Computed values

Formula & Space group & Theory & Result \\
\hline
Tl2MnGeTe4 & I-42m & r2SCAN+rVV10 & magnitude of the Mn spin magnetic moment with spin-orbit coupling 4.36 μB \\
Ru$_{3}$Nb$_{2}$Ta & Pmma & DFT-r2SCAN & magnitude of the Nb spin magnetic moment with spin-orbit coupling 0.24 μB \\
PaLi$_{2}$Na$_{2}$S$_{4}$ & C2/m & DFT-r2SCAN & magnitude of the Pa spin magnetic moment with spin-orbit coupling 0.84 μB \\
AmSc$_{2}$Ra$_{3}$O$_{9}$ & P-3m1 & DFT-r2SCAN & magnitude of the Am spin magnetic moment with spin-orbit coupling 2.95 μB; total m$_{s}$ (with SOC) 2.86 μB per formula unit \\
MnRaF$_{6}$ & R-3m & r2SCAN+U & magnitude of the Mn spin magnetic moment with spin-orbit coupling 2.50 μB; total m$_{s}$ (with SOC) 3.00 μB per formula unit \\
ScHfFeRu & F-43m & DFT-r2SCAN & magnitude of the Fe spin magnetic moment with spin-orbit coupling 1.08 μB \\
Cs2Ac2PuO6 & C2/m & DFT-r2SCAN & magnitude of the Pu spin magnetic moment with spin-orbit coupling 3.39 μB; total m$_{s}$ (with SOC) 3.86 μB per formula unit \\
Fe$_{2}$RaOS$_{2}$ & Pmmn & DFT-r2SCAN & magnitude of the Fe spin magnetic moment with spin-orbit coupling 2.90 μB \\
PuNpK$_{2}$O$_{6}$ & Fm-3m & DFT-r2SCAN & magnitude of the Np spin magnetic moment with spin-orbit coupling 0.99 μB; magnitude of the Pu spin magnetic moment with spin-orbit coupling 3.28 μB \\
Cs2PaU3O12 & R-3m & DFT-r2SCAN & magnitude of the U spin magnetic moment with spin-orbit coupling 0.24 μB; total m$_{s}$ (with SOC) 0.83 μB per formula unit \\
RuCo$_{3}$Tl$_{2}$F$_{12}$ & C2/m & r2SCAN+U & magnitude of the Co spin magnetic moment with spin-orbit coupling 2.61 μB; magnitude of the Ru spin magnetic moment with spin-orbit coupling 1.16 μB; total m$_{s}$ (with SOC) 1.00 μB per formula unit \\
NpRhIr2B2 & Cmmm & DFT-r2SCAN & magnitude of the Np spin magnetic moment with spin-orbit coupling 3.44 μB; total m$_{s}$ (with SOC) 3.60 μB per formula unit \\